Calculated properties

r2SCAN run on SmGaGe [P3m1] (remark: 4f moments left out) finished: net magnetization = 0.0 μ_B/atom
r2SCAN run on Ti3SiO [Cmcm] finished: volume = 13 Å3/atom
HSE06 run on Ni5O8 [R-3m] finished: volume = 10 Å3/atom
r²SCAN+U run on LiVOF3 [P2_1] finished: shear modulus of elasticity = 31 GPa, E-modulus = 75 GPa
r2SCAN run on Th2Mn2Co15(11-20) slab [R-3m] finished: surface energy γ = 2.1 J m-2
r2SCAN run on FeCu2Al4 [I4/mmm] finished: net magnetization = 0.0 μ_B/atom
r²SCAN+U+rVV10 run on K6Na2MnMo6O24·12H2O [R-3m] finished: volume = 12 Å3/atom
r2SCAN run on theta-Al2O3 finished: calculated density = 3.62 g/cm³, cohesive energy per atom = 6.43 eV atom⁻¹; vs observed: density 3.56 g/cm³ (θ, monoclinic); Al2O3 (hexagonal, R-3c): cohesive energy 6.342 eV per atom (0 K)
r²SCAN+rVV10 run on LiVTe2 [C2/m] finished: maximum local moment m_max = 2.12 μ_B, μ_0M_s = 0.26 T, magnitude of the spin polarisation P at the Fermi energy = 81 %, energy of the lowest non-ferromagnetic order relative to the ferromagnetic state = 8 meV per magnetic atom
r2SCAN run on Th3Pd2Ge4 [C2/m], (40-1) surface finished: workfunction = 3.7 eV
HSE06 run on Mn2Ti3Sn(PO4)6 [R3] finished: E (HSE06) = 154 GPa, shear modulus of elasticity = 58.6 GPa, bulk modulus calculated with the HSE06 hybrid functional = 138 GPa
PBEsol run on Lu3AlO6 [R-3] finished: calculated density = 8.77 g/cm³, energy relative to the most stable decomposition products = 25 meV atom⁻¹